Q: What does HSE06 (partly with r2SCAN force constants) + T-matrix and Boltzmann transport give for W on In's site in ZnInGaO4 [R3m] (ordered model, charge +3, no free-carrier scattering, 1e20 defects/cm³, averaged over directions) (remark: the same calculation in r2SCAN missed its lab check on dopants that give free carriers; the defect's scattering is probably a little low; the change in the bonds probably reaches beyond the atoms calculated; the real, disordered material conducts heat much less well)?
A: The lattice thermal conductivity κL at 300 K including only the force-constant perturbation of the defect is 16.4 W/mK.